According to transition-state theory on rev-vdW-DF2//r²SCAN+rVV10, the reaction Zn(C2H5)2(g) → ZnC2H5* + C2H5* (dissociative adsorption) at two atoms of one trimer (bare As and bare As) on clean GaAs(111)B-2×2 (1.66 nm² cell) (remark: r2SCAN+rVV10 missed its lab check on barriers) has a log10 of the rate in s⁻¹ per unoccupied site for gas-phase reactant at 1 Torr crossing the barrier at 400 °C of -2.7, a log10 of the rate in s⁻¹ per unoccupied site for gas-phase reactant at 1 Torr crossing the barrier at 550 °C of -2.1, a log10 of the rate in s⁻¹ per unoccupied site for gas-phase reactant at 1 Torr crossing the barrier at 700 °C of -1.7, a log10 of the rate constant in s⁻¹ from the adsorbed state at 400 °C of 7.1, a log10 of the rate constant in s⁻¹ from the adsorbed state at 550 °C of 8.0 and a log10 of the rate constant in s⁻¹ from the adsorbed state at 700 °C of 8.7.

At the HSE level, Va_N-B_Ga in GaN (net spin 0 μB at charge +3 and 1 μB at charge +2) (remark: one charge is never the lowest (negative U); such values missed their lab check) shows a lattice relaxation energy in charge state +3, starting from the relaxed structure of charge state +2 of 0.98 eV, a Huang–Rhys factor in charge state +3, starting from the geometry of charge state +2 of 44, an effective phonon energy at charge +3, +3/+2 configuration coordinate of 20 meV, a lattice relaxation energy in charge state +2, starting from the relaxed structure of charge state +3 of 1.05 eV, a Huang–Rhys factor in charge state +2, starting from the geometry of charge state +3 of 43 and an effective phonon energy at charge +2, +3/+2 configuration coordinate of 22 meV.